DFT results

r2SCAN molecular dynamics run on a-InGaZnO4 with OH (reconstructed), OH → Br at 6.9 nm⁻², recoil ejection of ZnBr from the surface, kick along the outward normal to the group ZnBr as a whole with ligands that it shared with its neighbours, which has 2 Zn-O, 1 Zn-Br, 1 Br-In and 1 Br-Zn bonds to the surface and whose Zn lies 1.66 Å below the highest atom, 1.16 nm² cell at 0 K (remark: not checked against measurements; a learned potential made the glass) finished: kinetic energy left in the outward centre-of-mass motion of ZnBr2 once free of the surface, estimated for a recoil of 5.531 eV = 1.23 eV, kinetic energy left in the outward centre-of-mass motion of ZnBr2 once free of the surface, estimated for a recoil of 9.218 eV = 3.89 eV